compound & theory & d(V-O) to the leaving ligand in the reactant [Å] & sum of Wiberg-Mayer bond orders to the leaving ligand & k_rel (relaxed force constant) of the bond undergoing dissociation [N/m] & net charge on the dissociating ligand in the undissociated reactant from Bader analysis [e] & non-ZPE-corrected dissociation energy to fragments in their unrelaxed geometries [kJ mol⁻¹] \\
\hline
gas-phase reaction V(NtBu)(OiPr)3 → V(NtBu)(OiPr)2 + OiPr & PBE0-D3(BJ) & 1.766 & 0.91 & 376 & -0.53 & 395 \\
gas-phase reaction V(OtBu)4 → V(OtBu)3 + OtBu & PBE0-D3(BJ) & 1.772 & 0.94 & 371 & -0.54 & 400 \\
gas-phase reaction V(OMe)4 → V(OMe)3 + OMe & PBE0-D3(BJ) & 1.772 & 0.93 & 389 & -0.54 & 390 \\
gas-phase reaction VO(OEt)3 → VO(OEt)2 + OEt & PBE0-D3(BJ) & 1.756 & 0.93 & 403 & -0.49 & 389 \\